Calculated properties

## trigonal KLi$_{2}$IrH$_{6}$ [P$\bar{3}$m1]
DFT-LDA results
bulk elastic modulus: 24 GPa

## monoclinic In$_{3}$GaSe$_{3}$S [Cm]
MACE-MPA-0+D3(BJ) (machine-learned potential) results
bulk elastic modulus: 28 GPa

## tetragonal UCoP$_{2}$ [I4/mmm]
DFT (PBEsol) results
bulk elastic modulus: 146 GPa

## rhombohedral BaNiTe$_{2}$O$_{8}$ [R$\bar{3}$]
SevenNet-0 (machine-learned potential) results
bulk elastic modulus: 40 GPa

## tetragonal HfZrCN [P4mm]
PET-OMat-S (machine-learned potential) results
bulk elastic modulus: 234 GPa

## monoclinic Y$_{2}$Co$_{2}$CPb$_{2}$ [C2/m]
PET-OMat-S (machine-learned potential) results
bulk elastic modulus: 74 GPa

## tetragonal Ta$_{6}$WPd [I4/mmm]
DFT (PBEsol) results
bulk elastic modulus: 228 GPa

## trigonal Si$_{2}$Se$_{3}$ [P$\bar{3}$1m]
rev-vdW-DF2 results
bulk elastic modulus: 37 GPa

## trigonal Co$_{2}$AuCuSn$_{4}$ [P$\bar{3}$m1]
PET-OMat-S (machine-learned potential) results
bulk elastic modulus: 96 GPa

## tetragonal Pd$_{5}$AuCd$_{2}$ [I4/mmm]
SevenNet-l3i5 (machine-learned potential) results
bulk elastic modulus: 135 GPa

## rhombohedral Mg$_{4}$Au$_{3}$Pb [R$\bar{3}$m]
DFT (PBEsol) results
bulk elastic modulus: 72 GPa

## 2H-NbSe2 [P63/mmc]
rev-vdW-DF2 results
remark: doubtful: a label or description may not fit the structure that was computed
bulk elastic modulus: 46 GPa
measured: bulk modulus 41 GPa